First-principles data

Q: What does DFT-PBEsol give for the (10-11) surface of Sc4S (space group R-3m) (11.7 Å film)?
A: The workfunction is 2.98 eV.

Task: estimate the DFT (LDA) result for a neutral S monovacancy (VS) (site 3 of 5) in monoclinic Zn5MgS5Se (space group No. 6) (24-atom cell, from the pure elements).
Answer: formation enthalpy 3.82 eV

Q: What does rev-vdW-DF2 give for substitutional Au on the Bi site (AuBi) in monoclinic Sc4GeCBi (space group No. 11) (1 in 4)?
A: The density of states within about 0.4 eV of the Fermi energy is 0.464 states/eV per atom.

Q: What does r2SCAN+D3(BJ) give for a two-dimensional crystal of tetragonal UNI (space group No. 129) (2 layers)?
A: The energy of cleavage is 0.32 J/m².

Task: estimate the DFT-r2SCAN result for substitutional Be on the In site (BeIn) (site 2 of 2) in c-In2O3 (1 in 16).
Answer: unit-cell edge length a 10.11 Å, average of the 6 shortest interatomic distances from the doping site 2.296 Å and relative variation of the volume per atom -1.310 %

Task: estimate the OFR2 result for a neutral Ta-on-W antisite (TaW) in trigonal Mo3WTaN5 (space group No. 156) (40-atom cell, from the pure elements) (remark: doubtful: it includes the strain energy of another functional's geometry).
Answer: formation enthalpy -2.16 eV

Task: estimate the DFT-r2SCAN result for a neutral Mg vacancy (12-fold site) in CaMg8Cu4 (space group C2/m) (26-atom cell).
Answer: density of states within about 0.4 eV of the Fermi energy 0.402 states/eV per atom

Q: What does DFT-r2SCAN give for a film, in (100) orientation, of Ru2YbSi2 (about 8 Å thick, with Co for the outermost Ru) (remark: 4f moments left out)?
A: The density of states within about 0.2 eV of the Fermi energy is 0.583 states/eV per atom, the spin polarisation of the electronic states near the Fermi level is -18.97 % and the largest local spin magnetic moment μ_spin is 1.136 μ_B.